Computed values

compound & space group & system & method & remark & result \\
\hline
BeCN$_{2}$(110) surface & I-42d, No. 122 & 8.1 Å slab & r²SCAN+D4 & - & ionization potential 6.82 eV \\
Ti$_{8}$Mo$_{4}$Ni$_{3}$Rh & Pm-3m, No. 221 & - & r2SCAN & - & density 7.443 g/cm³; mean distance to the nearest neighbour 2.664 Å; lattice constant a 6.156 Å; mean distance from Ni to its 8 nearest neighbours 2.664 Å; mean distance from Rh to its 8 nearest neighbours 2.669 Å \\
MgAu8Al2 & P-1 & neutral Mg interstitial, 33-atom cell & r2SCAN & - & density of states within about 0.4 eV of the Fermi level 0.221 states/eV per atom \\
ZrRhCuIn & - & (110) film, about 9 Å thick, with Co for the outermost Cu & HSE12+SOC & - & calculated band gap 0.00 eV \\
Rh3Pt12Cu & P4/mmm & - & TM & - & density of states within about 0.4 eV of the Fermi level 1.413 states/eV per atom \\
HfCo$_{6}$Zn$_{5}$ & - & (010)-cut slab, ≈12-Å-thick layer, film plane {110} in the underlying cubic frame & PBEsol+DMFT & - & largest lasting moment of a d shell in the paramagnet 0.530 μB; largest instantaneous moment of a d shell 1.429 μB; mass enhancement of the quasiparticles 1.803 \\
Zr$_{8}$Al$_{4}$CN$_{3}$ & P-3m1, No. 164 & Pb substituting for Al (site 2 of 2), 1 in every 12 substituted & PBEsol & - & substitution energy 0.18 eV \\
RuInI$_{6}$ & C2, No. 5 & - & PBEsol+SOC & - & net moment 0.11 μB per atom \\
CuSbTe & P2$_{1}$3, No. 198 & - & LDA & - & density of states within about 0.4 eV of the Fermi level 0.500 states/eV per atom \\
LiNb3O8 & P1 & neutral Nb vacancy (site 3 of 3), 36-atom cell & LDA & - & net spin moment of the cell 2.929 μB; largest spin moment on one atom 0.952 μB \\
Ir$_{3}$Si & I4/mcm, No. 140 & Al substituting for Ir (13-fold site), 1 in every 24 substituted & BEEF-vdW & - & density of states within about 0.4 eV of the Fermi level 0.584 states/eV per atom \\
ScZrRuCo & F-43m & (110) surface, 8.9 Å film & HSE06 & - & calculated band gap 0.00 eV \\
HfTi2N2 & Immm & (010) surface, 4.1 Å film & PBEsol & - & work function 2.96 eV \\
Zr$_{2}$Co$_{2}$Au(100) surface & P4/mbm, No. 127 & 3.4 Å slab & HSE06 & - & density of states within about 0.2 eV of the Fermi level 0.391 states/eV per atom; spin polarisation near the Fermi level 26.33 %; largest spin moment on one atom 1.712 μB \\
VRuCoNi & Pmmm, No. 47 & neutral vanadium monovacancy, 32-atom simulation cell & r2SCAN & doubtful & mean outward shift of the defect site's first shell of neighbours -0.029 Å; largest shift of a host atom 0.057 Å \\
MgRu$_{6}$As$_{4}$ & P-6m2, No. 187 & neutral Ru monovacancy (11-fold site), 33-atom cell, chemical potentials of the pure elements & r2SCAN & - & defect formation energy 0.79 eV \\